The reaction O-H* + SiH3(nBu) → O-SiH2(nBu)* + H2 (SiH3(nBu) = butylsilane) on amorphous HfO2 with 6.7×10¹⁴ OH/cm² (1.19 nm² cell, gas at 10 Pa) was studied in transition-state theory on HSE06-D3(BJ)//r²SCAN+rVV10 (remark: r2SCAN+rVV10 missed its lab check on sticking probabilities; a lower path may exist; one patch of a glass that a learned potential made), where its Arrhenius activation energy of the reaction from the adsorbed state (250 °C) equals 1.12 eV, its log10 of the rate constant of the reaction from the adsorbed state in s⁻¹ (250 °C) equals 0.1, its log10 of the reverse rate constant in s⁻¹ (250 °C) equals -6.0 and its log10 of the reaction probability per collision (250 °C) equals -8.0.
The reaction MoCp2H2 → MoH(C5H5)2* + H* (MoCp2H2 = bis(cyclopentadienyl)dihydridomolybdenum) at a full inhibitor layer of aniline (bound by aniline → C6H6N* + ½ H2; 2.7 per nm²) on W (110), bare (1.48 nm² cell, gas at 10 Pa) was studied in transition-state theory on r²SCAN+rVV10 (remark: not checked against measurements; a higher saddle may lie on the way; from a constrained structure, not a true saddle; other bonds change too; the inhibitors move aside, over an unknown barrier; the top may be a constrained point on the way into the layer; with estimated vibrations), where its Arrhenius activation energy of the reaction from the adsorbed state (250 °C) equals 0.94 eV, its log10 of the prefactor of the reaction from the adsorbed state in s⁻¹ (250 °C) equals 12.1, its log10 of the rate constant of the reaction from the adsorbed state in s⁻¹ (250 °C) equals 3.0 and its log10 of the reaction probability per collision (250 °C) equals -6.4.
The reaction [C5H8N]* + Ru(tmm)(CO)3 → [C5H8N]Ru(tmm)(CO)2* + CO (Ru(tmm)(CO)3 = tricarbonyl(trimethylenemethane)ruthenium) at a full inhibitor layer of pentanenitrile (bound by BuCN → C5H8N* + ½ H2; 2.8 per nm²), less one molecule per cell, on clean (100)-oriented TiN surface (1.78 nm² cell, gas at 10 Pa) was studied in transition-state theory on r²SCAN+rVV10 (remark: not checked against measurements; a higher saddle may lie on the way; an unconfirmed saddle; with estimated vibrations), where its Arrhenius activation energy of the reaction from the adsorbed state (250 °C) equals 2.45 eV, its log10 of the prefactor of the reaction from the adsorbed state in s⁻¹ (250 °C) equals 13.1, its log10 of the rate constant of the reaction from the adsorbed state in s⁻¹ (250 °C) equals -10.6, its log10 of the reverse rate constant in s⁻¹ (250 °C) equals 9.1 and its log10 of the reaction probability per collision (250 °C) equals -16.8.
Within transition-state theory on optB88-vdW//r²SCAN+rVV10, the reaction [C4H9S]* + MoO2Cl2 → Cl* + [C4H9S]MoO2Cl at a full inhibitor layer of butanethiol (bound by BuSH → C4H9S* + ½ H2; 5.7 per nm²), less one molecule per cell, on (2×2) oxygen-covered Ru(0001) surface (¼ ML in threefold hcp sites) (1.76 nm² cell, gas at 10 Pa) (remark: not checked against measurements; from a constrained structure, not a true saddle; the reference layer relaxed to a lower form; the top may be a constrained point on the way into the layer; with estimated vibrations) is found to have a Arrhenius activation energy of the reaction from the adsorbed state (400 °C) of 0.69 eV, a log10 of the rate constant of the reaction from the adsorbed state in s⁻¹ (400 °C) of 7.7, a log10 of the reverse rate constant in s⁻¹ (400 °C) of 11.3 and a log10 of the reaction probability per collision (400 °C) of -8.8.
Within transition-state theory on r²SCAN+rVV10, the reaction O-H* + MoCl5 → O-MoCl4* + HCl at a full inhibitor layer of trimethoxy(propyl)silane (bound by Si(nPr)(OMe)3 + H* → SiC5H13O2* + CH4O; 2.0 per nm²), less one molecule per cell, on amorphous WO3 with 4.1 OH per nm² (a model of tungsten's native oxide) (1.46 nm² cell, gas at 10 Pa) (remark: not checked against measurements; from a constrained structure, not a true saddle; one patch of a glass that a learned potential made; with estimated vibrations) is found to have a Arrhenius activation energy of the reaction from the adsorbed state (400 °C) of 1.00 eV, a log10 of the prefactor of the reaction from the adsorbed state in s⁻¹ (400 °C) of 13.2, a log10 of the rate constant of the reaction from the adsorbed state in s⁻¹ (400 °C) of 5.7 and a log10 of the reaction probability per collision (400 °C) of -5.2.
Within transition-state theory on r²SCAN+rVV10, the reaction O-H* + Mo(cht)(CO)3 → O-Mo(CO)3(cht·H)* (Mo(cht)(CO)3 = tricarbonyl(cycloheptatriene)molybdenum) on hydroxylated ZrO2(-111) in the monoclinic phase, with 4.5 bridging OH/nm² (1.33 nm² cell, gas at 10 Pa) (remark: this method missed its lab check on sticking probabilities; a lower, reacted state exists; includes a rearrangement of the surface) is found to have a Arrhenius activation energy of the reaction from the adsorbed state (250 °C) of 0.57 eV, a log10 of the prefactor of the reaction from the adsorbed state in s⁻¹ (250 °C) of 12.3, a log10 of the rate constant of the reaction from the adsorbed state in s⁻¹ (250 °C) of 6.8 and a log10 of the forward rate per site in s⁻¹, ignoring the reverse reaction (250 °C) of 2.2.
Within transition-state theory on r²SCAN+rVV10, the reaction Ge-H* + RuO4 → Ge-(RuO4·H)* on Ge(100)-(2×1), with one H on each dimer atom (1.28 nm² cell, gas at 10 Pa) (remark: this method missed its lab check on sticking probabilities; a lower path may exist; an electron probably moves on adsorption; the path was followed in a higher electronic state) is found to have a Arrhenius activation energy of the reaction from the adsorbed state (250 °C) of 0.15 eV, a log10 of the prefactor of the reaction from the adsorbed state in s⁻¹ (250 °C) of 12.6 and a log10 of the rate constant of the reaction from the adsorbed state in s⁻¹ (250 °C) of 11.1.
The reaction O-H* + MoO2Cl2 → O-MoO2Cl* + HCl at a full inhibitor layer of bis(dimethylamino)dimethylsilane (bound by SiMe2(NMe2)2 + H* → SiC4H12N* + C2H7N; 2.0 per nm²) on amorphous MoO3 with 4.1 OH per nm² (a model of molybdenum's native oxide) (1.46 nm² cell, gas at 10 Pa) was studied in transition-state theory on optB88-vdW//r²SCAN+rVV10 (remark: not checked against measurements; from a constrained structure, not a true saddle; one patch of a glass that a learned potential made; with estimated vibrations), where its Arrhenius activation energy of the reaction from the adsorbed state (400 °C) equals 0.69 eV, its log10 of the rate constant of the reaction from the adsorbed state in s⁻¹ (400 °C) equals 8.1, its log10 of the reverse rate constant in s⁻¹ (400 °C) equals 10.2 and its log10 of the reaction probability per collision (400 °C) equals -4.6.